Simulation summary

Task: estimate the a mean-field microkinetic model on rev-vdW-DF2 (worse than guessing on published processes) result for Ir-on-Ir(111) thermal ALD with an Ir(EtCp)(1,5-cyclooctadiene) half-cycle followed by the O<sub>3</sub> half-cycle (doses: 10 Pa for 2 s then 100 Pa for 10 s, with 5 s purges, cod: 1,5-cyclooctadiene) (remark: this model missed its lab check; the model has no sink for the precursor's carbon, so any that stays limits growth; saturation is unsure, as dense layers rebuild the surface; etching; that may be false, as this functional puts deposition too far uphill; etching may be this functional's error).
Answer: net Ir growth per cycle at 400 °C -0.45 atoms/nm²

Q: What does a mean-field microkinetic model on r2SCAN+rVV10//rev-vdW-DF2 (worse than guessing on published processes) give for thermal ALD of IrSi on Si-terminated IrSi(011) (axes b < a < c) from IrH(PF3)4, then SiH3N(CH3)2 (doses: 10 Pa for 2 s then 100 Pa for 10 s, with 5 s purges) (remark: this model missed its lab check; growth from the precursor alone may be false; no growth of IrSi; that may be false, as this functional puts deposition too far uphill; not yet steady)?
A: The net Ir growth per cycle at 100 °C is 0.00 atoms/nm², the net Si growth per cycle at 100 °C is 0.00 atoms/nm², the net Ir growth per cycle at 400 °C is 0.014 atoms/nm² and the net Si growth per cycle at 400 °C is 0.024 atoms/nm².